Relaxed structures from a DFT study of an N vacancy near the interface of Si3N4 on the polar faces of Al0.25Ga0.75N

They can include metastable forms and reference structures, such as a clean host or a free molecule. Learned potentials proposed many of the starting structures, and made any amorphous part.

A periodic cell (Al20Ga55H21N145Si50, net moment 1 μB), relaxed in r2SCAN:
291
Lattice="11.4786 0 0 -0.4415 11.4701 0 -0.3003 -0.2072 23.7841" pbc="T T T"
H 7.219 10.321 0.025
N 10.205 1.193 0.48
N 0.045 6.611 0.542
N 9.177 4.397 0.684
N 6.995 1.972 0.77
N 3.843 2.706 0.832
N 0.759 3.508 0.836
N 6.092 5.022 0.77
N 2.126 8.89 0.832
N 10.564 9.671 0.809
N 4.311 11.075 0.79
N 1.64 0.41 0.931
N 3.105 5.799 0.926
N 8.304 7.363 0.912
N 5.244 8.036 0.905
N 7.465 10.417 1
Ga 8.744 2.491 1.248
Ga 10.141 7.848 1.326
Al 9.249 10.958 1.304
Ga 6.542 0.278 1.439
Ga 3.359 0.889 1.439
Al 0.409 1.669 1.357
Ga 5.696 3.181 1.4
Ga 10.957 4.858 1.401
Ga 7.839 5.567 1.446
Al 4.762 6.265 1.449
Ga 1.794 7.039 1.37
Al 0.84 10.181 1.402
Ga 2.586 4.093 1.451
Ga 6.988 8.625 1.54
Ga 3.9 9.321 1.494
N 8.785 2.514 3.247
N 9.222 10.933 3.218
N 0.355 1.751 3.265
N 10.961 4.841 3.307
N 10.098 7.836 3.282
N 0.856 10.072 3.311
N 6.524 0.207 3.375
N 3.486 0.953 3.378
N 5.66 3.32 3.351
N 2.574 4.056 3.394
N 7.82 5.545 3.364
N 4.818 6.327 3.365
N 1.731 7.106 3.361
N 6.943 8.61 3.444
N 3.892 9.317 3.414
Ga 1.678 0.441 3.914
Ga 10.091 1.238 3.932
Ga 6.994 2.015 3.936
Ga 9.197 4.286 3.95
Al 3.037 5.827 3.925
Ga 10.54 9.645 3.918
Ga 3.898 2.754 3.983
Ga 0.802 3.517 3.96
Al 6.082 5.057 3.971
Ga -0.038 6.606 3.988
Ga 8.328 7.34 3.974
Al 5.211 8.076 4.01
Al 2.131 8.85 3.986
Ga 7.452 10.431 3.966
Ga 4.337 11.141 4.03
N 2.989 5.846 5.844
N 1.68 0.461 5.878
N 10.082 1.23 5.877
N 6.976 1.964 5.897
N 3.884 2.755 5.92
N 0.764 3.553 5.908
N 9.241 4.306 5.895
N 6.096 5.048 5.853
N -0.043 6.561 5.936
N 8.324 7.36 5.906
N 5.182 8.131 5.884
N 2.154 8.848 5.882
N 10.52 9.65 5.864
N 7.413 10.456 5.913
N 4.358 11.13 5.975
Al 6.537 0.217 6.521
Ga 3.44 0.968 6.55
Ga 0.369 1.747 6.537
Ga 8.752 2.505 6.506
Ga 5.657 3.267 6.532
Ga 2.558 4.055 6.521
Al 10.969 4.805 6.52
Ga 7.862 5.561 6.501
Ga 4.763 6.324 6.518
Al 1.709 7.095 6.49
Ga 10.098 7.876 6.529
Ga 6.966 8.644 6.501
Al 3.881 9.365 6.513
Ga 0.817 10.14 6.527
Ga 9.202 10.92 6.534
N 6.525 0.227 8.418
N 8.742 2.517 8.441
N 10.969 4.797 8.415
N 7.809 5.563 8.436
N 1.707 7.096 8.378
N 6.929 8.631 8.442
N 3.904 9.331 8.398
N 3.398 1.008 8.504
N 0.392 1.72 8.494
N 5.613 3.299 8.484
N 2.595 4.015 8.477
N 4.811 6.328 8.472
N 10.082 7.916 8.468
N 0.824 10.183 8.486
N 9.202 10.926 8.482
Ga 9.178 4.32 9.038
Ga -0.063 6.609 9.021
Ga 8.294 7.367 9.026
Al 5.206 8.102 9.03
Ga 4.29 11.142 9.04
Al 1.676 0.454 9.114
Ga 10.072 1.253 9.096
Ga 6.966 2.014 9.075
Al 3.881 2.761 9.097
Ga 0.826 3.526 9.127
Al 6.086 5.048 9.057
Ga 3.01 5.82 9.093
Ga 2.134 8.863 9.098
Ga 7.417 10.415 9.066
Ga 10.544 9.697 9.182
N 6.102 5.036 10.95
N -0.054 6.648 10.942
N 8.311 7.394 10.94
N 5.194 8.111 10.918
N 1.577 0.435 10.999
N 10.041 1.327 11.037
N 7.021 2.004 11.035
N 3.887 2.771 10.989
N 9.162 4.325 10.967
N 2.954 5.853 11.04
N 7.427 10.423 11.022
N 4.245 11.062 10.97
N 0.802 3.51 11.13
N 2.153 8.813 11.063
N 10.531 9.749 11.198
Ga 6.449 0.185 11.516
Ga 10.942 4.873 11.524
Al 0.33 1.716 11.632
Al 8.754 2.589 11.588
Ga 5.652 3.253 11.618
Ga 7.831 5.638 11.605
Ga 4.766 6.31 11.582
Al 1.639 7.073 11.648
Ga 10.068 7.909 11.614
Ga 6.962 8.624 11.574
Al 3.9 9.296 11.585
Ga 3.37 0.95 11.678
Ga 9.13 11.048 11.717
Ga 2.603 4.058 11.781
Ga 0.915 10.13 11.848
H 0.214 1.513 13.216
N 6.168 0.043 13.358
H 3.974 1.293 13.449
N 8.887 2.945 13.415
N 10.749 5.202 13.454
N 8.039 5.799 13.534
N 4.999 6.204 13.496
N 1.352 7.125 13.509
N 9.959 7.831 13.515
N 6.96 8.37 13.491
N 4.014 8.751 13.529
N 9.068 0.046 13.744
N 5.624 3.23 13.664
N 2.998 4.302 13.654
N 1.521 9.8 13.808
H 6.602 3.415 13.902
H -0.049 4.541 13.861
Si 9.107 4.577 13.953
Si 8.36 7.453 14.048
H 4.153 9.68 13.955
Si -0.245 6.843 14.109
Si 5.44 7.732 14.081
Si 5.302 1.298 14.221
Si 4.614 4.692 14.185
H 0.464 2.658 14.269
Si 2.344 8.315 14.267
H 9.339 11 14.307
Si 7.008 11.163 14.386
Si 8.884 1.714 14.592
N 0.575 3.398 14.978
Si 2.196 3.908 15.095
Si 0.908 10.557 15.137
N 7.304 1.353 15.239
N 1.582 0.756 15.4
N 9.211 4.312 15.621
N 10.688 10.643 15.572
N 3.356 2.718 15.686
N 4.775 0.53 15.771
N 10.15 1.832 15.774
N 5.603 7.918 15.8
N 8.421 7.903 15.757
N 4.777 4.799 15.935
N -0.384 6.797 15.873
N 2.774 8.018 15.928
N 6.825 10.414 15.877
Si 10.647 3.461 16.014
Si 3.098 1.137 16.134
Si -0.048 0.799 16.156
H 9.085 5.111 16.229
N 1.992 5.234 16.267
Si 7.015 8.77 16.32
Si 6.467 0.535 16.559
Si 4.564 3.281 16.754
Si 9.794 7.605 16.754
Si 4.262 7.988 16.836
N 1.303 9.97 16.793
Si 0.529 5.753 17.001
Si 3.505 5.34 17.051
Si -0.347 10.196 17.19
N 5.804 2.225 17.464
N -0.38 4.204 17.461
Si 2.451 8.997 17.501
H 6.627 2.827 17.592
H 6.821 6.076 17.678
N 2.705 1.3 17.793
N 10.315 8.915 17.833
N -0.105 0.321 17.892
N 9.412 6.433 17.939
N 3.588 3.933 18.033
N 4.091 6.634 17.955
N 7.061 8.853 18.034
N 7.147 0.336 18.192
H 2.241 0.517 18.228
N 0.634 6.732 18.449
Si 7.938 6.002 18.634
H 8.723 2.097 18.68
Si 2.729 2.687 18.784
Si 7.452 10.387 18.799
Si 10.077 3.876 18.892
N 9.678 2.202 19.007
Si 5.977 1.235 19.136
N 8.347 4.422 19.173
Si 10.586 6.496 19.216
Si 10.408 0.681 19.304
N 2.058 8.806 19.276
N 9.048 10.655 19.429
Si 10.159 9.28 19.549
Si 6.522 8.15 19.567
Si 4.28 6.275 19.673
N 5.025 -0.107 19.811
N 1.349 3.001 19.81
N 10.945 4.958 19.924
Si 1.602 7.23 19.853
N 3.862 2.261 19.984
N 5.438 4.911 20.027
N 2.581 5.827 20.143
N 7.514 6.872 20.088
N 4.907 7.938 20.11
N 6.416 2.517 20.227
N 9.935 7.742 20.187
N 6.678 9.765 20.209
Si 7.119 4.09 20.314
N 2.172 0.29 20.367
Si 1.142 4.62 20.465
Si 1.722 10.035 20.493
Si 4.898 3.379 20.618
N -0.015 9.866 20.561
Si 3.804 0.7 20.662
Si 4.813 9.707 20.7
Si 1.163 1.579 20.911
N 11.025 0.931 21.023
H -0.38 10.698 21.044
Si 8.718 7.355 21.328
H 0.199 8.212 21.425
N 0.723 7.335 21.46
N 3.171 9.876 21.557
Si 7.298 10.079 21.805
N 8.391 0.273 22.034
N 7.354 4.335 22.045
N 0.783 4.801 22.177
N 9.557 6.005 22.217
N 8.236 8.723 22.19
N 4.111 0.933 22.333
N 4.514 3.647 22.268
N 5.558 10.129 22.294
H 7.604 0.794 22.443
Si 9.831 1.248 22.391
N 1.695 2.284 22.395
N 10.115 3.024 22.385
H 5.469 6.141 22.396
Si -0.154 6.211 22.515
Si 8.967 4.391 22.7
Si 5.765 4.754 22.808
Si 4.076 10.822 22.836
Si 3.441 2.401 22.9
Si 0.384 3.329 22.899
H 1.903 8.657 23.595
H 10.209 9.436 23.569
H 7.947 7.319 23.685
H 4.972 7.886 23.668

A periodic cell (Al20Ga55H21N145Si50, net moment 1 μB), relaxed in r2SCAN:
291
Lattice="11.4786 0 0 -0.4415 11.4701 0 -0.3003 -0.2072 23.7841" pbc="T T T"
H 7.253 10.322 0.019
N 10.194 1.194 0.478
N 0.032 6.616 0.55
N 9.166 4.4 0.685
N 6.986 1.977 0.778
N 3.829 2.708 0.83
N 0.745 3.511 0.841
N 6.082 5.024 0.767
N 2.119 8.892 0.834
N 10.557 9.673 0.814
N 4.301 11.079 0.778
N 1.631 0.411 0.939
N 3.095 5.8 0.938
N 8.297 7.366 0.915
N 5.237 8.04 0.904
N 7.462 10.42 1.002
Ga 8.737 2.492 1.243
Ga 10.133 7.851 1.33
Al 9.245 10.962 1.308
Ga 6.532 0.277 1.426
Ga 3.353 0.89 1.436
Al 0.4 1.671 1.356
Ga 5.684 3.185 1.394
Ga 10.945 4.861 1.403
Ga 7.828 5.568 1.443
Al 4.756 6.267 1.446
Ga 1.785 7.042 1.371
Al 0.834 10.182 1.406
Ga 2.575 4.092 1.45
Ga 6.98 8.629 1.537
Ga 3.895 9.328 1.49
N 9.223 10.935 3.225
N 0.354 1.751 3.269
N 8.785 2.513 3.25
N 10.96 4.841 3.312
N 10.097 7.839 3.288
N 0.856 10.073 3.316
N 6.523 0.206 3.369
N 3.486 0.953 3.38
N 5.658 3.32 3.351
N 2.572 4.054 3.398
N 7.819 5.545 3.365
N 4.819 6.328 3.366
N 1.731 7.11 3.366
N 6.942 8.612 3.444
N 3.892 9.319 3.414
Ga 1.68 0.442 3.915
Ga 10.093 1.239 3.937
Ga 6.992 2.013 3.929
Ga 9.196 4.285 3.949
Al 3.037 5.827 3.92
Ga 10.542 9.647 3.924
Ga 3.898 2.753 3.983
Ga 0.801 3.515 3.962
Al 6.082 5.056 3.969
Ga -0.038 6.607 3.987
Ga 8.326 7.341 3.971
Al 5.211 8.077 4.008
Al 2.132 8.854 3.99
Ga 7.451 10.432 3.964
Ga 4.339 11.142 4.029
N 2.994 5.845 5.844
N 1.69 0.461 5.886
N 10.094 1.228 5.888
N 6.984 1.96 5.898
N 3.892 2.753 5.924
N 0.772 3.545 5.915
N 9.247 4.303 5.897
N 6.102 5.045 5.853
N -0.035 6.56 5.937
N 8.331 7.361 5.906
N 5.187 8.131 5.886
N 2.16 8.853 5.891
N 10.532 9.652 5.874
N 7.419 10.456 5.915
N 4.366 11.13 5.98
Al 6.545 0.214 6.525
Ga 8.758 2.501 6.506
Ga 5.665 3.263 6.53
Ga 2.566 4.053 6.519
Al 10.979 4.803 6.516
Ga 7.868 5.56 6.495
Ga 4.77 6.322 6.513
Al 1.717 7.096 6.488
Ga 10.107 7.875 6.526
Ga 6.972 8.644 6.499
Al 3.889 9.367 6.518
Ga 0.827 10.146 6.543
Ga 9.208 10.917 6.536
Ga 3.45 0.966 6.556
Ga 0.383 1.74 6.551
N 6.537 0.22 8.428
N 8.757 2.508 8.446
N 10.989 4.793 8.411
N 7.822 5.56 8.43
N 1.721 7.099 8.377
N 6.942 8.629 8.442
N 3.919 9.332 8.406
N 3.42 1.006 8.517
N 0.418 1.706 8.52
N 5.629 3.292 8.487
N 2.609 4.012 8.479
N 4.824 6.322 8.47
N 10.098 7.915 8.467
N 0.843 10.196 8.514
N 9.211 10.919 8.486
Ga 9.196 4.319 9.022
Al 6.102 5.042 9.05
Ga -0.047 6.607 9.017
Ga 8.309 7.366 9.018
Al 5.22 8.095 9.026
Ga 10.089 1.242 9.098
Ga 6.981 2.005 9.081
Al 3.896 2.762 9.096
Ga 0.84 3.523 9.128
Ga 3.02 5.82 9.087
Ga 2.149 8.863 9.104
Ga 7.428 10.409 9.077
Ga 4.307 11.139 9.053
Al 1.716 0.458 9.161
Ga 10.557 9.695 9.184
N 9.189 4.324 10.943
N 6.12 5.018 10.945
N -0.033 6.649 10.937
N 8.333 7.39 10.928
N 5.209 8.097 10.912
N 10.075 1.307 11.038
N 3.902 2.773 10.993
N 2.965 5.851 11.034
N 7.436 10.413 11.037
N 4.264 11.058 10.991
N 1.687 0.46 11.084
N 7.042 1.993 11.05
N 0.818 3.505 11.128
N 2.173 8.814 11.069
N 10.557 9.757 11.201
Ga 10.962 4.874 11.521
Ga 6.47 0.174 11.56
Al 0.355 1.715 11.646
Al 8.792 2.588 11.565
Ga 5.669 3.241 11.617
Ga 7.855 5.628 11.583
Ga 4.78 6.291 11.571
Ga 10.087 7.908 11.608
Ga 6.974 8.604 11.577
Al 3.923 9.279 11.589
Ga 3.476 0.975 11.7
Al 1.655 7.075 11.651
Ga 9.14 11.037 11.739
Ga 2.606 4.067 11.778
Ga 0.936 10.126 11.863
H 0.244 1.509 13.225
H 3.727 1.125 13.272
N 6.134 0.022 13.394
N 8.972 2.956 13.368
N 10.786 5.211 13.449
N 8.061 5.769 13.502
N 4.995 6.148 13.478
N 1.364 7.148 13.511
N 9.966 7.823 13.504
N 6.956 8.294 13.473
N 4.034 8.724 13.528
N 5.595 3.171 13.702
N 2.963 4.284 13.65
N 9.077 0.024 13.758
N 1.546 9.826 13.805
H 6.566 3.433 13.913
H -0.02 4.545 13.863
Si 9.149 4.573 13.93
H 4.208 9.658 13.936
Si 8.369 7.415 14.02
Si -0.231 6.848 14.111
Si 5.445 7.668 14.075
Si 4.563 4.674 14.209
H 0.452 2.649 14.283
Si 2.36 8.335 14.263
H 9.358 10.988 14.319
Si 5.651 1.37 14.408
Si 7.016 11.208 14.43
Si 8.881 1.737 14.547
N 0.56 3.389 14.99
N 7.298 1.406 15.111
Si 2.178 3.903 15.108
Si 0.901 10.568 15.134
N 1.552 0.768 15.396
N 9.21 4.311 15.596
N 10.676 10.638 15.554
N 4.716 0.507 15.726
N 3.365 2.742 15.701
N 8.43 7.834 15.735
N 10.122 1.83 15.765
N 5.597 7.797 15.799
N 6.742 10.25 15.781
N 4.724 4.833 15.942
N -0.388 6.797 15.872
N 2.78 8.04 15.927
Si 10.63 3.454 16.02
Si -0.079 0.798 16.148
Si 3.057 1.172 16.13
H 9.039 5.096 16.211
N 1.953 5.258 16.237
Si 7.019 8.63 16.302
Si 5.439 11.006 16.736
Si 4.54 3.34 16.831
Si 9.791 7.582 16.755
Si 4.268 8.027 16.844
N 1.277 9.967 16.787
H 6.47 2.134 16.951
Si 3.451 5.385 17.041
Si 0.502 5.746 17.003
Si -0.377 10.192 17.176
N 11.077 4.203 17.465
Si 2.387 8.961 17.504
N 5.708 2.378 17.587
H 6.806 6.056 17.689
N 2.64 1.329 17.784
N 10.285 8.911 17.819
N -0.139 0.314 17.877
N 9.396 6.424 17.944
N 3.487 3.993 18.044
N 4.047 6.668 17.961
N 7.058 8.811 18.013
N 6.978 0.214 18.065
H 2.143 0.558 18.205
N 0.618 6.737 18.448
H 8.752 2.116 18.501
Si 7.921 5.989 18.649
Si 2.677 2.715 18.784
Si 7.402 10.382 18.765
Si 10.058 3.88 18.905
Si 5.941 1.293 19.02
N 9.644 2.201 18.985
N 8.348 4.426 19.201
Si 10.568 6.501 19.22
Si 10.37 0.685 19.29
N 2.026 8.811 19.275
N 9.001 10.665 19.398
Si 10.12 9.287 19.534
Si 6.497 8.139 19.567
Si 4.258 6.269 19.673
N 4.984 -0.081 19.78
N 1.3 3.008 19.818
N 10.931 4.968 19.93
Si 1.581 7.234 19.864
N 3.814 2.292 19.978
N 5.418 4.903 20.024
N 7.494 6.873 20.095
N 4.882 7.939 20.104
N 6.396 2.481 20.249
N 2.557 5.835 20.163
N 9.91 7.751 20.183
N 6.647 9.761 20.185
Si 7.104 4.049 20.302
N 2.141 0.304 20.365
Si 1.122 4.628 20.477
N -0.05 9.881 20.537
Si 1.693 10.052 20.487
Si 3.78 0.725 20.637
Si 4.886 3.37 20.616
Si 4.785 9.736 20.668
Si 1.131 1.587 20.91
N 10.989 0.94 21.008
H -0.415 10.71 21.022
Si 8.694 7.364 21.326
H 0.164 8.22 21.421
N 0.694 7.348 21.465
N 3.141 9.879 21.547
Si 7.267 10.089 21.784
N 8.367 0.278 22.022
N 7.338 4.326 22.041
N 0.761 4.81 22.189
N 9.536 6.016 22.223
N 8.211 8.738 22.181
N 4.081 0.94 22.318
N 4.497 3.649 22.27
N 5.533 10.145 22.27
H 7.564 0.821 22.365
Si 9.804 1.252 22.38
N 1.667 2.287 22.397
N 10.096 3.028 22.385
H 5.459 6.143 22.396
Si -0.178 6.219 22.52
Si 8.946 4.396 22.696
Si 5.753 4.752 22.798
Si 4.052 10.829 22.816
Si 3.421 2.406 22.893
Si 0.362 3.334 22.902
H 1.895 8.662 23.597
H 10.202 9.441 23.574
H 7.942 7.318 23.688
H 4.966 7.89 23.667

A periodic cell (Al20Ga55H21N145Si50, charge +3), relaxed in r2SCAN:
291
Lattice="11.4786 0 0 -0.4415 11.4701 0 -0.3003 -0.2072 23.7841" pbc="T T T"
H 7.278 10.29 0.026
N 10.226 1.187 0.488
N 0.065 6.599 0.535
N 9.198 4.394 0.686
N 7.013 1.964 0.772
N 3.862 2.701 0.831
N 0.779 3.505 0.838
N 6.114 5.012 0.785
N 2.144 8.882 0.845
N 10.585 9.665 0.821
N 4.335 11.049 0.789
N 1.662 0.404 0.93
N 3.121 5.791 0.909
N 8.325 7.356 0.917
N 5.265 8.026 0.915
N 7.492 10.405 1.006
Ga 8.757 2.482 1.264
Ga 10.158 7.848 1.341
Al 9.273 10.952 1.325
Ga 6.568 0.266 1.444
Ga 3.38 0.88 1.444
Al 0.434 1.66 1.371
Ga 5.713 3.167 1.416
Ga 10.976 4.845 1.418
Ga 1.818 7.032 1.383
Al 0.861 10.179 1.418
Ga 2.611 4.088 1.462
Ga 7.86 5.562 1.464
Al 4.775 6.258 1.46
Ga 3.92 9.307 1.514
Ga 7.006 8.617 1.556
N 9.242 10.933 3.236
N 0.377 1.749 3.276
N 8.804 2.511 3.258
N 10.98 4.837 3.319
N 10.118 7.835 3.293
N 0.876 10.074 3.325
N 6.543 0.203 3.381
N 3.505 0.951 3.384
N 5.677 3.316 3.363
N 2.591 4.055 3.404
N 7.839 5.543 3.377
N 4.83 6.323 3.375
N 1.749 7.104 3.369
N 3.909 9.315 3.43
N 6.961 8.607 3.458
Ga 1.7 0.441 3.929
Ga 10.115 1.239 3.944
Ga 7.011 2.012 3.943
Al 3.051 5.825 3.939
Ga 10.563 9.645 3.931
Ga 3.914 2.751 3.991
Ga 0.822 3.512 3.974
Ga 9.216 4.283 3.961
Al 6.097 5.055 3.979
Ga -0.019 6.603 3.996
Ga 8.347 7.339 3.983
Al 5.226 8.073 4.02
Al 2.146 8.851 3.999
Ga 7.471 10.429 3.974
Ga 4.354 11.141 4.037
N 1.701 0.468 5.9
N 10.108 1.238 5.895
N 6.993 1.968 5.909
N 3.897 2.759 5.934
N 0.781 3.55 5.929
N 9.258 4.307 5.908
N 6.11 5.052 5.865
N 3 5.85 5.86
N -0.026 6.561 5.949
N 8.343 7.365 5.919
N 5.195 8.135 5.899
N 2.166 8.854 5.902
N 10.547 9.655 5.883
N 7.43 10.461 5.926
N 4.37 11.137 5.99
Al 6.55 0.222 6.518
Ga 8.77 2.506 6.508
Ga 5.669 3.27 6.529
Ga 2.572 4.058 6.526
Al 10.986 4.807 6.528
Ga 7.878 5.562 6.495
Ga 4.774 6.328 6.517
Al 1.722 7.101 6.497
Ga 10.12 7.879 6.527
Ga 6.981 8.647 6.494
Al 3.893 9.372 6.516
Ga 0.84 10.154 6.546
Ga 9.225 10.927 6.528
Ga 3.456 0.976 6.564
Ga 0.394 1.746 6.562
N 6.532 0.234 8.425
N 10.984 4.801 8.433
N 7.824 5.57 8.439
N 1.717 7.109 8.394
N 6.94 8.639 8.449
N 3.912 9.345 8.414
N 3.42 1.026 8.541
N 0.424 1.718 8.544
N 8.758 2.517 8.454
N 5.619 3.308 8.494
N 2.604 4.026 8.493
N 4.815 6.338 8.484
N 10.103 7.925 8.478
N 0.852 10.213 8.53
N 9.228 10.938 8.483
Ga 9.19 4.322 9.026
Al 6.097 5.058 9.034
Ga -0.048 6.614 9.024
Ga 8.313 7.374 8.992
Al 5.21 8.112 9.008
Ga 7.441 10.432 9.021
Ga 4.304 11.151 9.029
Ga 10.093 1.26 9.101
Ga 6.974 2.025 9.056
Al 3.889 2.787 9.104
Ga 0.841 3.535 9.138
Ga 3.011 5.828 9.089
Ga 2.145 8.871 9.104
Al 1.718 0.473 9.174
Ga 10.565 9.709 9.165
N 6.106 5.05 10.934
N 8.322 7.413 10.929
N 5.195 8.131 10.921
N 7.014 2.015 11.027
N 3.88 2.813 11.031
N 9.159 4.329 10.967
N -0.048 6.658 10.959
N 7.454 10.443 10.985
N 4.258 11.073 10.989
N 1.702 0.481 11.143
N 10.075 1.332 11.057
N 2.951 5.864 11.053
N 2.164 8.818 11.088
N 0.809 3.528 11.154
N 10.569 9.774 11.195
Ga 6.971 8.649 11.435
Ga 6.481 0.201 11.48
Ga 10.934 4.877 11.512
Ga 7.836 5.651 11.55
Ga 4.764 6.315 11.528
Ga 3.509 1.005 11.642
Al 8.755 2.584 11.569
Ga 5.667 3.282 11.608
Ga 10.083 7.935 11.577
Al 3.899 9.307 11.589
Al 0.352 1.745 11.675
Al 1.642 7.081 11.662
Ga 9.161 11.051 11.701
Ga 2.572 4.103 11.829
Ga 0.938 10.129 11.865
N 6.248 -0.045 13.33
H 4.084 1.194 13.285
H 0.245 1.583 13.265
N 8.789 2.903 13.399
N 10.685 5.192 13.444
N 5.009 6.223 13.446
N 7.992 5.861 13.494
N 9.951 7.87 13.488
N 6.964 8.614 13.489
N 1.339 7.105 13.551
N 4.001 8.744 13.578
N 5.579 3.228 13.675
N 2.907 4.386 13.746
N 8.546 11.348 13.723
N 1.577 9.775 13.848
H 6.546 3.467 13.921
H -0.115 4.541 13.859
Si 9.012 4.561 13.909
Si 8.377 7.478 14.019
Si 5.418 7.742 14.048
H 4.109 9.676 14.007
Si 7.006 10.449 14.03
Si -0.289 6.834 14.069
Si 4.551 4.725 14.184
Si 5.59 1.309 14.254
H 0.479 2.747 14.28
Si 2.339 8.276 14.322
H 9.329 10.939 14.284
Si 8.723 1.594 14.539
N 0.542 3.412 15.071
Si 2.165 3.975 15.25
Si 0.935 10.532 15.16
N 7.15 1.49 15.261
N 1.663 0.724 15.439
N 10.699 10.693 15.49
N 9.091 4.302 15.572
N 4.803 0.565 15.688
N 10.067 1.778 15.678
N 8.339 7.893 15.716
N 6.736 10.268 15.714
N 3.372 2.846 15.784
N 10.982 6.796 15.819
N 5.57 7.724 15.776
N 4.675 5.077 15.916
Si 10.5 3.408 15.961
Si -0.036 0.842 16.081
Si 3.189 1.21 16.127
N 2.815 7.792 16.057
H 8.982 5.104 16.177
Si 6.498 0.291 16.336
Si 6.904 8.67 16.339
Si 4.29 6.766 16.41
N 1.843 5.172 16.586
Si 9.698 7.635 16.709
N 1.165 9.727 16.759
Si 4.472 3.585 16.876
Si 0.272 5.689 16.93
H 6.54 2.576 17.047
Si -0.454 10.222 17.116
N 10.897 4.189 17.413
Si 1.835 8.366 17.451
N 5.671 2.565 17.583
H 6.769 6.115 17.71
N -0.115 0.349 17.828
N 2.797 1.176 17.798
N 10.167 8.959 17.763
N 9.357 6.463 17.905
N 7.061 0.372 18.007
N 7.066 8.916 18.008
H 2.319 0.34 18.095
Si 2.706 5.286 18.105
N 3.963 6.482 18.083
N 3.431 3.826 18.202
N 0.598 6.937 18.249
Si 7.907 6.005 18.648
Si 7.439 10.497 18.721
H 8.667 2.067 18.751
Si 2.654 2.488 18.86
Si 9.959 3.883 18.851
Si 5.922 1.366 18.964
N 9.635 2.209 19.026
N 8.291 4.43 19.164
Si 10.539 6.585 19.151
N 2.133 8.662 19.212
Si 10.43 0.718 19.288
N 9.037 10.72 19.369
Si 10.119 9.324 19.49
Si 4.746 6.393 19.605
Si 6.643 8.27 19.566
N 5.041 -0.037 19.731
N 1.196 2.867 19.778
N 10.886 5.028 19.789
N 2.212 5.582 19.801
Si 1.544 7.18 19.909
N 5.496 4.908 20.027
N 3.786 2.256 20.091
N 7.532 6.919 20.074
N 5.023 8.013 20.061
N 6.386 2.488 20.235
N 9.937 7.788 20.167
N 6.72 9.889 20.167
Si 7.141 4.012 20.342
N 2.189 0.269 20.354
Si 0.929 4.477 20.413
N 0.037 9.851 20.397
Si 1.779 10.016 20.371
Si 4.877 3.371 20.618
Si 4.88 9.847 20.634
Si 3.827 0.666 20.689
H -0.311 10.668 20.927
N 11.018 0.863 21.042
Si 1.144 1.505 20.952
Si 8.742 7.378 21.34
N 3.229 9.899 21.442
N 0.754 7.31 21.469
H 0.3 8.229 21.454
Si 7.323 10.143 21.797
N 8.39 0.312 22.045
N 7.374 4.307 22.048
N 0.727 4.764 22.116
N 8.245 8.766 22.142
N 9.565 6.008 22.194
N 4.527 3.661 22.266
N 5.585 10.161 22.251
H 7.6 0.834 22.447
N 4.123 0.912 22.353
Si 9.838 1.233 22.418
N 1.704 2.269 22.39
N 10.128 3.009 22.371
H 5.516 6.123 22.399
Si -0.163 6.184 22.537
Si 8.982 4.375 22.712
Si 5.788 4.735 22.836
Si 4.108 10.813 22.843
Si 3.457 2.393 22.9
Si 0.392 3.302 22.91
H 1.924 8.658 23.61
H 10.236 9.445 23.581
H 7.955 7.291 23.692
H 4.991 7.876 23.679
